DFT results

crystal & space group & system & functional & result \\
\hline
Nb5C6 & P63/mcm & +3.6% shear strain between [11-20] and [0001] & r²SCAN & mean distance to the nearest neighbour 2.175 Å; shortest distance from Nb to its first shell of neighbours 2.160 Å; longest distance from Nb to its first shell of neighbours 2.274 Å \\
Sn4S3Se5 & Cm & on the lattice of W4S3Se5 & PBE+D3(BJ) & mean distance to the nearest neighbour 2.504 Å; mean distance from the Sn site to its 6 nearest neighbours 2.823 Å \\
tetragonal LiMnSb$_{2}$ & P4/nmm & on the lattice of MgMnSb2 & GGA-PBEsol & mean distance to the nearest neighbour 2.834 Å; mean distance from the Li site to its 12 nearest neighbours 3.165 Å \\
hexagonal Mo$_{4}$AlC$_{3}$ & P6$_{3}$/mmc & +3% uniaxial strain along [11-20], other dimensions held & r²SCAN & mean distance to the nearest neighbour 2.211 Å; shortest distance from C to its first shell of neighbours 2.053 Å; longest distance from C to its first shell of neighbours 2.262 Å \\
monoclinic ordered Hf$_{0.25}$Zr$_{0.25}$Ti$_{0.5}$O$_{2}$ & Pm & +3% shear strain between [100] and [010] & GGA-PBE & mean distance to the nearest neighbour 1.897 Å; shortest distance from O to its first shell of neighbours 1.799 Å; longest distance from O to its first shell of neighbours 2.189 Å \\
orthorhombic lanthanum aluminium oxide & Imma & -3% biaxial strain in the (001) plane, other dimensions held & GGA-PBEsol & mean distance to the nearest neighbour 1.978 Å; shortest distance from La to its first shell of neighbours 2.462 Å; longest distance from La to its first shell of neighbours 2.907 Å \\
ScTlS2 & P63/mmc & +3.6% shear strain between [0001] and [1-100] & r²SCAN & mean distance to the nearest neighbour 2.725 Å; shortest distance from S to its first shell of neighbours 2.591 Å; longest distance from S to its first shell of neighbours 2.614 Å \\
stannous selenide & - & 2D form & GGA-PBE & mean distance to the nearest neighbour 2.740 Å; height between the outermost atoms 1.560 Å; lattice constant a 3.902 Å; mean distance from the Sn site to its 3 nearest neighbours 2.740 Å \\
tetragonal In$_{2}$AlPSb$_{2}$ & I$\bar{4}$m2 & on the lattice of In2AlAsSb2 & GGA-PBEsol & mean distance to the nearest neighbour 2.661 Å; mean distance from the P site to its 4 nearest neighbours 2.627 Å \\
SnBiGaSe$_{4}$ & - & 2D form, on the lattice of SnBiSbSe4 & GGA-PBE & mean distance to the nearest neighbour 2.844 Å; height between the outermost atoms 9.847 Å; mean distance from the Ga site to its 6 nearest neighbours 2.803 Å \\
NbAg & Cmmm & on the lattice of MoAg & GGA-PBEsol & mean distance to the nearest neighbour 2.631 Å; mean distance from the Nb site to its 14 nearest neighbours 2.928 Å \\
tetragonal NaLaHf$_{2}$O$_{6}$ & I$\bar{4}$2m & +2% uniaxial strain along [001], other dimensions held & GGA-PBEsol & mean distance to the nearest neighbour 2.171 Å; shortest distance from O to its first shell of neighbours 2.064 Å; longest distance from O to its first shell of neighbours 2.100 Å \\
trigonal PbSi$_{5}$C$_{5}$Sn & P3m1 & on the lattice of GeSi5C5Sn & GGA-PBEsol & mean distance to the nearest neighbour 1.927 Å; mean distance from the Pb site to its 4 nearest neighbours 2.679 Å \\
CdZn4O5 & I-4m2 & on the lattice of MgZn4O5 & r²SCAN & mean distance to the nearest neighbour 1.956 Å; mean distance from the Cd site to its 4 nearest neighbours 2.146 Å \\
Na2ZnGe & Cmcm & +3.6% shear strain between [010] and [100] & GGA-PBE & mean distance to the nearest neighbour 2.798 Å; shortest distance from Zn to its first shell of neighbours 2.451 Å; longest distance from Zn to its first shell of neighbours 2.759 Å \\
tetragonal CuScF$_{2}$Br$_{2}$ & P4mm & on the lattice of CuScF2Cl2 & PBE+D3(BJ) & mean distance to the nearest neighbour 2.258 Å; mean distance from the Br site to its first shell of neighbours 2.522 Å \\